{"formula": "Mg_3 on Si(100)-(2×1) fully terminated by H at one H per dimer atom", "case": "unreacted adsorbed state", "xc": "r2SCAN+rVV10", "remark": "this method missed its lab check", "energy of the heaped or upright form relative to the flat-lying form [eV]": 0.00}
{"formula": "α-cristobalite SiO2(101) with a single-silanol density of 4.9 nm⁻²", "case": "reaction O-AlEt2* + N2O → O-AlEt(OEt)* + N2 (oxidant's insertion; following O-H* + AlEt3 → O-AlEt2* + C2H6; the grafted Al is bonded to one O and one OH of the surface), periodic cell with a 1.63 nm² cross section", "xc": "r2SCAN+rVV10", "TS bond length of the new Al-O bond [Å]": 1.90, "TS bond length of the new C-O bond [Å]": 2.29, "saddle-point distance R(Al···C) of the bond broken in the reaction [Å]": 2.14, "saddle-point distance R(O···N) of the bond broken in the reaction [Å]": 1.47, "lower bound on the imaginary barrier frequency ω‡ [1/cm]": 716}
{"formula": "MgZnSe2", "sg": "P-4m2", "case": "interstitial Pd, an ordered alloy", "xc": "HSE06", "remark": "a lower state may be missing; less sure for a partly filled d or f shell; the host's gap may be too narrow; this method missed its lab check", "charge-state transition level (+/0) referenced to the VBM [eV]": 0.80, "charge-state transition level (+/0) under the CBM [eV]": 2.14}
{"formula": "a single Ti adatom on Rh(100)", "xc": "transition-state theory on r2SCAN+rVV10", "remark": "this method missed its lab check on barriers; the program warned about an electronic state", "site-to-site jump frequency per path along the easiest direction at 25 °C [s⁻¹]": 1.9, "site-to-site jump frequency per path along the easiest direction at 100 °C [s⁻¹]": 510, "site-to-site jump frequency per path along the easiest direction at 250 °C [s⁻¹]": 300000, "site-to-site jump frequency per path along the easiest direction at 400 °C [s⁻¹]": 1e+07}
{"formula": "cleavage of hydrogen from surface-bound CH2NH2, with CHNH2 and H both staying adsorbed, on Ni2Al3(10-11) terminated by aluminum", "xc": "rev-vdW-DF2", "remark": "this method missed its lab check", "E_TS − E_IS, with the adsorbed reactant as initial state [eV]": 1.60}
{"formula": "N impurity replacing O at the 180° DW on (010) in the polar o-phase (Pca2_1) of HfO2", "case": "with the tetragonal pattern reversed and the polar layers in register, which is locally Pbca, at -2% biaxial strain across the polar axis, charge -1, defect at (0.25, 0.75, 0.25) of the non-polar parent's cell, 3-fold O site, one defect per 52 Å² of wall", "xc": "r2SCAN on r2SCAN+rVV10 geometries", "remark": "not checked against measurements; uncorrected for its images' field, which can attract the wall", "defect-to-DW binding energy (positive means attraction) [eV]": 0.037, "absolute value of the defect energy difference between the two domains [eV]": 0.001}
{"formula": "m-HfO2(001), bare and reconstructed, then with O replaced by 2 Cl at 2.8 per nm²", "case": "recoil ejection of Hf from the surface, kick along the outward normal to Hf, 4 Hf-O and 2 Hf-Cl bonds to the surface, 3.39 Å below the highest atom, 1.06 nm² cell at 0 K", "xc": "r2SCAN molecular dynamics", "remark": "not checked against measurements; may be off, as the trajectory didn't conserve energy well; it passes close to another atom; from the kinematics of one elastic head-on hit from behind, so not a sputtering threshold", "minimum He ion energy needed to transfer the threshold recoil energy [eV]": 173, "minimum Ne ion energy needed to transfer the threshold recoil energy [eV]": 40.7, "minimum Ar ion energy needed to transfer the threshold recoil energy [eV]": 24.8, "minimum Kr ion energy needed to transfer the threshold recoil energy [eV]": 17.1, "minimum Xe ion energy needed to transfer the threshold recoil energy [eV]": 15.2, "critical electron-beam energy for recoil ejection [keV]": 712}
{"formula": "amorphous Si2N2O with 1.7 NH2, 3.4 OH and 3.4 NH per nm²", "case": "etch step (*NH)2(*O)Si(OH) + H2O(g) → (*NH)(*O)Si(OH)2 + *NH2 (H2O breaking the Si-N back bond, with a neighbouring group of the surface as the proton's relay), at the Si that starts bonded to O at 1.62, O at 1.66, N at 1.70 and N at 1.73 Å, whose 1.73 Å bond breaks, 1.18 nm² cell", "xc": "RPBE//r2SCAN+rVV10", "remark": "not checked against measurements; its edge-sharing tetrahedra may be unusually reactive; one patch of a glass that a learned potential made; one site of one small amorphous model; the surface is metastable, as it has a lower form", "energy of the product state with respect to the non-interacting reactants [eV]": -0.03}
{"formula": "bare Ta(100)", "case": "recoil ejection of Ta from the surface, kick along the outward normal to the Ta atom, which has 9 Ta-Ta bonds to the surface and is outermost, 0.87 nm² cell at 0 K", "xc": "r2SCAN", "pre-kick average length of its Ta-Ta surface bonds [Å]": 3.03, "q(Ta) of the kicked atom (Bader partitioning, before recoil) [e]": -0.14, "mean Bader charge ⟨q_Ta⟩ of its bonding partners before the recoil [e]": -0.04}
{"formula": "non-crystalline In–Ga–Zn oxide with [In]:[Ga]:[Zn] = 3:2:1", "case": "Ga atom (bonded to 4 O; 2.74 Å from the defect) at interstitial H (charge +1; as a hydroxyl; nearest metals In at 2.6 Å, In at 2.6 Å, Ga at 2.6 Å, Ga at 2.7 Å and In at 3.0 Å)", "xc": "HSE06 on r2SCAN geometries", "remark": "such values missed their lab check; a learned potential made the glass", "nuclear quadrupole coupling constant C_Q of ⁷¹Ga [MHz]": 9.2}
{"formula": "oxygen vacancy (V_O) in amorphous gallium tin zinc oxide with Ga:Sn:Zn = 1:2:4", "case": "mean of 4 O sites, each with 1 Sn + 3 Zn nearest neighbours", "xc": "HSE06", "remark": "a learned potential made the glass; not checked against measurements", "E_m,min for one vacancy hop, q = +2 [eV]": 0.62}
{"formula": "reaction Mo(CH2CHCH2)Cp(CO)2* + O* → MoCp(CO)2* + CH2CH(CH2)O* on Mo(110) precovered with 9.1 O per nm²", "case": "simulation cell of 1.75 nm² in the surface plane", "xc": "RPBE//rev-vdW-DF2", "remark": "the barrier may be too high, as the path starts above the reactants' lowest state; the layer rearranges into a higher form than its reference, and a lower one may exist; the barrier may be too low, as DFT didn't follow the whole path; DFT didn't follow the whole path", "E_TS − E_IS, with the reactants adsorbed separately as the initial state [eV]": 2.19}
{"formula": "amorphous indium zinc oxide with an atomic In:Zn ratio of 2:1", "case": "O atom (bonded to 3 In and 1 Zn; 3.72 Å from the defect) at two interstitial H from a split H2 (charge 0; as one H on metal and a hydroxyl; the metals nearest to either H are Zn at 1.8 Å, In at 2.0 Å, Zn at 2.5 Å, In at 2.6 Å and In at 2.6 Å)", "xc": "LAK on r2SCAN geometries", "remark": "such values missed their lab check; a learned potential made the glass", "¹⁷O NMR quadrupolar coupling parameter C_Q [MHz]": 1.85}
{"formula": "magnesium cadmium telluride Mg3CdTe4", "sg": "P-43m", "case": "boron in an interstitial position (B_i), ordered alloy", "xc": "HSE06", "remark": "a lower state may be missing; spin-orbit coupling matters here, and is left out; the host's gap may be too narrow; this method missed its lab check", "charge-state transition level (3+/+) referenced to the VBM [eV]": 0.91, "charge-state transition level (3+/+) under the CBM [eV]": 1.84, "charge-state transition level (+/0) referenced to the VBM [eV]": 1.75, "charge-state transition level (+/0) under the CBM [eV]": 1.00, "charge-state transition level (0/-) referenced to the VBM [eV]": 2.17, "charge-state transition level (0/-) under the CBM [eV]": 0.58}
{"formula": "layered hexagonal phase of AlN containing gallium at 4.17% and yttrium at 4.17% of the cation sites, constrained to stay flat", "case": "0 GPa, Al44Ga2Y2N48 quasirandom supercell, single configuration", "xc": "r2SCAN+rVV10", "effective coordination number of aluminum": 4.6, "average bond distance of Al to its bonded neighbors [Å]": 1.950, "effective coordination number of gallium": 4.6, "average bond distance of Ga to its bonded neighbors [Å]": 2.008, "effective coordination number of yttrium": 4.9, "average bond distance of Y to its bonded neighbors [Å]": 2.186}
{"formula": "titanium carbide TiC", "sg": "Fm-3m", "case": "vacancy-assisted bismuth migration, Ti-site species + V_Ti pair, chemical-potential range cut off by elemental precipitation or spontaneous vacancies, stability against other compounds not imposed", "xc": "r2SCAN", "remark": "this method missed its lab check; a lower path may be missing; diffusion in real samples may be far faster", "activation energy for diffusion including vacancy formation in the titanium-rich limit [eV]": 7.56, "activation energy for diffusion including vacancy formation in the carbon-rich limit [eV]": 6.76}
{"formula": "sphalerite-type ZnS(110) with one H2S for each top-layer Zn, one third of them dissociated into SH and H", "case": "reacted aniline (bonded to the surface, from which H2S came loose), adsorbed at a surface density of 0.82 × 10¹⁴ per cm²", "xc": "r2SCAN on r2SCAN+rVV10 geometries", "remark": "the surface is metastable, as it has a lower form; other products may be lower", "ΔE_vac relative to the adsorbate-free surface [eV]": -0.26}
{"formula": "a-InGaZnO4 (low density, 5.24 g/cc)", "case": "O atom (of a hydroxyl; neighbours Ga at 1.88 Å (which has 4 O), In at 2.18 Å (6 O); H at 0.969 Å; 0.97 Å from the defect) at interstitial H (charge +1; as a hydroxyl; nearest metals Ga at 2.4 Å, In at 2.6 Å, Zn at 2.7 Å, Ga at 2.9 Å and Zn at 3.4 Å), 1 eV broadening, energies calibrated against the measured ZnO peak", "xc": "r2SCAN with half a core hole", "remark": "such values missed their lab check; a learned potential made the glass", "O K-edge onset energy (σ = 0.25 Mb) [eV]": 534.12, "O K-edge XAS centroid (528–548 eV) [eV]": 540.21, "photon energy of the 1st of 3 absorption maxima at the oxygen K edge [eV]": 536.3, "energy of the 2nd of 3 maxima in the oxygen K-edge X-ray absorption spectrum [eV]": 540.3, "O K-edge XANES peak position (peak 3 of 3) [eV]": 546.3}
{"formula": "Ag segregated to the coincidence interface between Ru(0001) and Ta-terminated TaN(0001) in the WC structure", "case": "solute coverage 1 atom per 1.01 nm², 16:13 coincidence cell, 13.9° rotation, TaN strained 2.2% and 2.2%", "xc": "PBEsol", "remark": "not checked against measurements; an idealized interface, with no sites tried inside the TaN", "minimum segregation energy over all sites, relative to a substitutional site in bulk Ru (negative if bound) [eV]": -0.69}
{"formula": "molybdenum phosphide MoP", "sg": "P-6m2", "case": "vacancy-assisted tantalum migration, on the Mo sublattice, in a pair with one Mo vacancy", "xc": "PBEsol on r2SCAN geometries", "remark": "not checked against measurements; a structure wasn't relaxed in its final electronic state; activation energies built on it missed their lab check", "E_m in the (001) plane [eV]": 4.25, "upper-bound activation energy for migration in three dimensions [eV]": 6.02, "energy of the highest solute–vacancy exchange transition state above the lowest-energy solute–vacancy pair [eV]": 4.22}
{"formula": "clean Al(111)", "case": "ordered monolayer of the alkyne C8H6 (R-C≡CH → RCC* + ½ H2, R = phenyl)", "xc": "rev-vdW-DF2", "remark": "this kind of calculation missed its lab check", "energetically most favorable coverage on a per-molecule basis (out of 3.63, 4.15 and 4.84) [molecules/nm²]": 4.15}
{"formula": "reaction Si2H6* → 2 SiH3* on Ru/Si-terminated CsCl-type RuSi(110) precovered with 6.2 CO per nm²", "case": "simulation cell of 0.97 nm² in the surface plane", "xc": "harmonic transition-state theory on optB88-vdW//rev-vdW-DF2", "remark": "the same calculation in rev-vdW-DF2 missed its lab check on clean surfaces' barriers", "log10 of the site-normalized backward rate constant in s⁻¹ at unit coverages, 300 °C": -6.1, "log₁₀ of the reaction probability per gas-surface collision at 300 °C, without blocking by the layer": -6.8}
{"formula": "cassiterite (SnO2)", "case": "tin-site copper (Cu_Sn), net magnetization 3 μB (q = 0), 2 μB (q = -1)", "xc": "r2SCAN", "remark": "the spin is unsure; from an extrapolated curve; such barriers missed their lab check, and real ones can be far lower", "Marcus barrier for conduction-band electron capture by the 0 charge state [eV]": 1.11, "ΔE_b for hole capture, q = -1 (classical, from potential energy curves along the configuration coordinate) [eV]": 0.01, "activation barrier for capture of a hole at charge -1, Marcus model [eV]": 0.02}
{"formula": "O vacancy plus added NH near the interface between amorphous SiO2 and the amorphous InGaZnO4 beneath it", "case": "d_int = 1.6 Å (in a-SiO2, from interface #1)", "xc": "r2SCAN", "remark": "one site in one model; not checked against measurements", "dissociation energy into the defect plus a free NH radical (positive if bound), charge 0 conserved [eV]": 7.01, "binding energy with respect to a gas-phase NH radical (positive when bound) for E_F at the valence band edge of amorphous InGaZnO4 [eV]": 2.58, "energy required to remove the bound NH as a free radical with the electron chemical potential at mid-gap of amorphous InGaZnO4 [eV]": 4.09, "binding energy relative to an isolated NH radical (positive if bound) with the Fermi level at the conduction band minimum of amorphous InGaZnO4 [eV]": 5.60}
{"formula": "substrate-free (100) film of beta-Ga2O3 (C2/m) made up of 6 cationic layers", "case": "indexed on a 12.2 × 3.0 × 5.8 Å cell, 2×1 cell, bare, doped with 1 Mg for Ga and 1 interstitial H per 35 Å² cell, dopants in the middle layers", "xc": "r2SCAN+rVV10", "remark": "not checked against measurements", "solution energy (taking up rock-salt MgO and H2O and giving off β-Ga2O3) [eV per Mg]": -0.094, "doping-induced change in vacuum-level offset (absolute value) [eV]": 0.17}
{"formula": "hydroxylated α-Al2O3(0001) surface with 15.3 bridging OH groups per nm²", "case": "band of the bend of CH bonded to two C (the 3rd highest in wavenumber of 9 such; 2 modes per cell) at the reacting site after the step O-H* + SiPh(OMe)3 → O-SiPh(OMe)2* + MeOH, lateral cell size 1.4 nm²", "xc": "PBEsol", "remark": "such values missed their lab check in r2SCAN+rVV10; the product may have lower forms", "harmonic vibrational frequency (intensity-weighted average) [1/cm]": 1160}
{"formula": "fcc-Ir bicrystal with interstitial C at the asymmetric Σ27 (1 -4 1)/(-11 -4 5) interface, 35.4° misorientation", "case": "rank 1 among 148 sites, lowest MLIP energy first, solute density 1.06 nm⁻²", "xc": "PBEsol + Landauer transport", "remark": "the same calculation in r2SCAN missed its lab check on pure metals' clean boundaries", "RA_doped − RA_clean [fΩ m²]": 0.026, "RA product [fΩ m²]": 0.637, "1 − T̄ for electrons incident from the (1 -4 1) grain (T̄ = mean transmission probability) [%]": 57.0, "1 − T̄ for electrons incident from the (-11 -4 5) grain (T̄ = mean transmission probability) [%]": 56.3, "areal Landauer conductance [×10¹⁵ S/m²]": 0.8892}
{"formula": "bare AlN(10-10)", "case": "ordered monolayer of the carboxylic acid C12H24O3 (R-COOH → RCOO* + H*, R = 11-hydroxyundecyl, H* on a surface anion), 4.32 molecules per nm², 2 per cell", "xc": "optB88-vdW on rev-vdW-DF2 geometries", "remark": "this kind of calculation missed its lab check; such changes were mostly too negative", "work function change upon coating (vacuum level shift, no band bending) [eV]": -0.46}
{"formula": "gallium nitride GaN", "case": "manganese–fluorine complex (Mn_Ga–F_N), net magnetization 4 μB (q = +2), 5 μB (q = +1)", "xc": "DD-r2SCAN + one-dimensional multiphonon theory with HSE06 coupling", "remark": "from an extrapolated curve; such values missed their lab check badly, and real capture can be far faster", "σ_p(T = 300 K) for direct multiphonon capture of a hole at a defect of charge +1 [cm²]": 1.2e-18}
{"formula": "gaseous SnH3(vinyl)", "case": "name: trihydrido(vinyl)tin", "xc": "G0W0@ωB97X-D3(BJ)//ωB97X-D3(BJ)", "remark": "not checked against measurements", "binding energy of occupied level 8 counted down from the HOMO, degenerate levels counted once [eV]": 24.3}
{"formula": "Y-substituted In2O3 (Ia-3, 1.56% of In atoms replaced, dopant density 4.8×10²⁰ cm⁻³)", "case": "ordered neutral dopants, site CN = 6 (O neighbors), undoped-host lattice (r2SCAN), site sym. 2, w/o SOC", "xc": "LAK on r2SCAN geometries", "remark": "not checked against measurements; another form is close in energy, and other methods may prefer it", "host-core-aligned shift of the valence band maximum (VBM) with doping [eV]": -0.007, "VBM spectral weight [%]": 98, "atom-projected weight of Y at the valence band edge E_V [%]": 0.0, "dopant-induced CB edge shift (host-core reference) [eV]": 0.048, "CBM spectral weight [%]": 98, "percentage contribution of yttrium to the conduction band minimum (CBM) [%]": 0.3}
{"formula": "HfSiO4", "sg": "I41/amd", "case": "Fe on Hf's site, charge 0, spin 3, about C1 symmetry, nucleus: Si with 4 O at 1.59 to 1.67 Å, 3.28 Å from the atom with the most spin", "xc": "HSE06", "remark": "the ground state is unsure; the isotropic part lacks core polarization", "eigenvalue of A(²⁹Si) closest to zero [MHz]": 3.81, "²⁹Si A-tensor principal component of second-largest magnitude [MHz]": 4.59, "²⁹Si A-tensor eigenvalue of greatest magnitude [MHz]": 4.96}